formula	space group	theory	result
Ti3Ni4Ga	P4/mmm	r²SCAN	formation enthalpy -0.40 eV per atom
Sr2Au5Si3	Ibam	r²SCAN	N(EF) with SOC 0.35 per eV per atom
Tl2TiCl5F	I4mm	r2SCAN+rVV10	m* of holes parallel to the (001) plane 0.89 m0; hole effective mass along [001] 0.51 m0
Nb2RhAu	P4/mmm	r²SCAN	Drude plasma energy ħΩ_p 5.97 eV; vF,rms 5.30 ×10⁵ m/s; ρ0λ product 7.76 ×10⁻¹⁶ Ω m²; minimum unscreened plasma frequency 4.96 eV; ωp,max 6.42 eV; ρ0λ along the best axis 6.70 ×10⁻¹⁶ Ω m²